Calculated properties

HfSnO4 (P2/c, No. 13) by HISS → theoretical smallest direct gap 6.369 eV